DFT results

Crystal  System  Theory  Remark  Result
hafnon (hafnium silicate)  Sb_Hf center, charge -2, spin 1/2, about D2d symmetry, nucleus: O with 1 Si at 1.65 Å and 2 Hf at 2.08 to 2.21 Å, 4.31 Å from the atom with the most spin, mean of 4 alike  hybrid DFT (HSE06)  this charge is never the stable one  principal component of A(¹⁷O) with the smallest absolute value -2.76 MHz; ¹⁷O A-tensor eigenvalue of intermediate magnitude -2.78 MHz; ¹⁷O A-tensor eigenvalue of largest magnitude -3.80 MHz; core-polarization contribution to the ¹⁷O isotropic hyperfine coupling constant 0.08 MHz
amorphous In-Ga-Zn oxide (In:Ga:Zn = 1:3:6)  O atom (bonded to 4 Zn; 3.49 Å from the defect) at an O vacancy with one H 2.5 Å away (charge -1; as H on metal; the missing O was bonded to 1 Ga and 2 Zn; the metals nearest to the vacant site are Zn at 1.3 Å, Ga at 1.7 Å, Ga at 2.8 Å, Zn at 2.9 Å and Zn at 3.4 Å)  DFT (r2SCAN)  not checked against measurements; a learned potential made the glass; metals trap two of the electrons, and in HSE06 such forms are almost never as stable as charge +1; without the cell's charged background, about 0.2 eV higher per unit of positive charge; with the core hole its sign may differ  O 1s BE shift (initial state only) vs. mean O BE of the defect-free film 0.19 eV; initial-state contribution to the O 1s binding energy shift, referenced to the same atom with no defect present 0.00 eV